crystal & symmetry & case & method & remark & result & measured \\
\hline
Na$_{3}$HO & Pm$\bar{3}$m, cubic & - & r2SCAN & - & net magnetic moment 0.00 μB/atom & - \\
K$_{2}$ZrS$_{2}$F$_{2}$ & C2/m, monoclinic & - & r²SCAN+rVV10 & - & net magnetic moment 0.00 μB/atom & - \\
BaCdPb$_{3}$ & I4mm, tetragonal & - & r2SCAN & - & width of the hyperbolic range of photon energy 0.45 eV; chroma C* 2; lightness L* 81; redness a* -1; yellowness b* -1; least plasma energy over polarisations 1.73 eV & - \\
TlNi2Se3 & R-3m & - & r²SCAN+rVV10 & without LO-TO splitting & highest zone-center phonon frequency 297 cm-1 & - \\
Hf3Au2BeAl3 & P-62m & - & r2SCAN & - & calculated band gap 0.00 eV & - \\
Sr$_{2}$AlSbO$_{6}$ & I4/m, tetragonal & - & r2SCAN & - & mean electron effective mass 0.35 m_e & - \\
YPtI & R-3m & - & r²SCAN+rVV10 & - & volume 29.2 Å³/atom & - \\
Li$_{2}$TiSe$_{3}$ & C2/m, monoclinic & - & r²SCAN+rVV10 & - & formation energy -1.37 eV/atom & - \\
Ir$_{2}$TaAl & I4/mmm, tetragonal & - & PBEsol & - & density 16.60 g/cm³; states at Fermi level 0.23 per eV per atom & - \\
Na3Cu3P2 & R-3m & temperature: 300, doping: 20 & a relaxation time of 10 fs in r²SCAN & - & peak power factor with electrons at 300 K for 10 fs 16.8 μW/(cm K²); peak power factor with holes at 300 K for 10 fs 9.8 μW/(cm K²) & - \\
Sr$_{2}$CoH$_{4}$ & I4/mmm, tetragonal & - & r2SCAN & - & formation energy -0.43 eV/atom & - \\
Nb$_{2}$Be$_{2}$Al & P4/mbm, tetragonal & - & r2SCAN & - & density 5.70 g/cm³; energy above competing phases 48 meV/atom; cohesive energy 5.10 eV/atom; states at Fermi level 0.49 per eV per atom & - \\
Na$_{2}$O$_{2}$ & P6$_{3}$/mmc, hexagonal & - & r2SCAN & - & density 2.65 g/cm³; cohesive energy 3.14 eV/atom & Na2O2 (hexagonal, P-62m): density = 2.6 g/cm³ \\
CeIrGa2 & Cmcm & - & r2SCAN & - & formation energy -0.78 eV/atom & - \\
BaPt(CN)4 & P4/mmm & - & the Bethe-Salpeter equation (on r²SCAN's bands) & - & binding energy of the lowest singlet exciton by the Bethe-Salpeter equation 1.231 eV; height of the first bright exciton above the lowest singlet 0.000 meV; total oscillator strength of the first bright exciton 1.00 per nm³; best-polarised oscillator strength of the first bright exciton 3.0 per nm³; height of the lowest singlet exciton above the lowest triplet 291.3 meV & - \\
NaNO$_{3}$ & R3m, rhombohedral & - & r²SCAN, of the electrons alone & - & refractive index 1.507; birefringence 0.235 & NaNO3 (nitratine, R-3c): refractive index = 1.5 (at 589 nm, mean refractive index); NaNO3 (soda-niter, R-3c): size of the birefringence = 0.251 (single crystal, at 589 nm) \\
Y$_{3}$Ge$_{5}$ & P$\bar{6}$2m, hexagonal & - & PBEsol & - & logarithmic mean energy of the phonons that couple 12.5 meV; London penetration depth without defects 63 nm; coherence length without defects 242 nm; spread of the superconducting gap over the Fermi surface 77 %; product of λ and the phonons' mean square energy 144 meV² & - \\
CeTcPN & P4/nmm, tetragonal & - & r2SCAN & - & volume 16.7 Å³/atom & - \\
BaCd$_{2}$As$_{2}$ & P6$_{3}$/mmc, hexagonal & - & r²SCAN+rVV10 & - & energy above competing phases 20 meV/atom & - \\
KNaBe2F6 & P1 & - & HSE06, on the structure from r²SCAN+rVV10 & - & electronic permittivity in HSE06 1.73 & - \\
RaBe2Cl6 & P-1 & - & LDA & - & depth of absorption at 30.4 nm by TDDFT 182.7 nm; depth of absorption at 58.4 nm by TDDFT 8.5 nm; reflectance at 30.4 nm by TDDFT 0.40 %; reflectance at 58.4 nm by TDDFT 15.5 %; depth of absorption at 30.4 nm over that at 58.4 nm 21.5 & - \\
ScOCl & Pmmn, orthorhombic & temperature: 300 & Boltzmann equation in PET-OMAD, on a structure that the potential relaxed and DFT didn't & - & free path beyond which half of the heat is carried at 300 K by the Boltzmann equation in a learned potential 17.3 nm & - \\
LuAl$_{2}$Si$_{2}$ & P$\bar{3}$m1, trigonal & compare: mixture & PBE & - & volume in PBE 19.46 Å³ per atom; formation energy in PBE -0.320 eV per atom & - \\
RbZnVO$_{4}$ & P2$_{1}$/c, monoclinic & - & r2SCAN & - & density 3.73 g/cm³; energy above competing phases -25 meV/atom; cohesive energy 4.92 eV/atom & - \\